Calculated properties

| Crystal | Symmetry | System | Method | Result |
|---|---|---|---|---|
| Cr3Si-type PtTi3 | - | Ta at the Ti position (TaTi), sublattice concentration 1/24 | optPBE-vdW | mean density of states in a window of roughly ±0.4 eV centred on E_F 1.209 states/eV per atom |
| MoW3GeSi7 | Imm2, No. 44 | Zr at the W position (ZrW) (next to 1 Ge and 9 Si), sublattice concentration 1/9 | HSE12s | mean density of states in a window of roughly ±0.4 eV centred on E_F 0.171 states/eV per atom |
| Hf4AuC2S | P-6m2 | - | AM05 | mean density of states in a window of roughly ±0.4 eV centred on E_F 0.428 states/eV per atom |
| Al7RhRu6 | P4/mmm, No. 123 | - | DFT-r2SCAN | mean density of states in a window of roughly ±0.4 eV centred on E_F 0.656 states/eV per atom; isotropic shear modulus μ (Hill approximation) 118.0 GPa; VRH-averaged elastic modulus E 300.4 GPa; C11 353.4 GPa; C12 153.9 GPa; C13 152.7 GPa |
| Ni2TeSe3 | - | sheet | r2SCAN+rVV10 | mean density of states in a window of roughly ±0.4 eV centred on E_F 0.447 states/eV per atom |
| TaIrSi | Pnma | - | DFT-PBEsol | mean density of states in a window of roughly ±0.4 eV centred on E_F 0.314 states/eV per atom |
| AuPt3La4 | Pmm2, No. 25 | neutral Pt antisite on the La site (PtLa) (next to 7 Pt), 32-atom host supercell | DFT-r2SCAN | mean density of states in a window of roughly ±0.4 eV centred on E_F 0.687 states/eV per atom |
| SnGe3 | R-3m | - | DFT-HSE06 | mean density of states in a window of roughly ±0.4 eV centred on E_F 0.042 states/eV per atom |
| YCu6O8Cl | Fm-3m | - | SG4 | mean density of states in a window of roughly ±0.4 eV centred on E_F 0.478 states/eV per atom |
| Co6Mn5Si | Immm, No. 71 | neutral interstitial O (O_{i}), 24-atom host supercell | DFT-HSE06 | mean density of states in a window of roughly ±0.4 eV centred on E_F 0.296 states/eV per atom; spin polarisation in the vicinity of the Fermi level -7.94 %; total spin magnetic moment of the cell 50.01 Bohr magnetons; maximum atom-resolved spin moment 3.657 Bohr magnetons |
| Ni4Co2La3 | C2/m, No. 12 | Y at the La position (YLa) (site 2 of 2), sublattice concentration 1/9 | r2SCAN+rVV10+SOC | mean density of states in a window of roughly ±0.4 eV centred on E_F 0.807 states/eV per atom |
| AlPdSrBa | R3m, No. 160 | - | rev-vdW-DF2 | mean density of states in a window of roughly ±0.4 eV centred on E_F 0.879 states/eV per atom |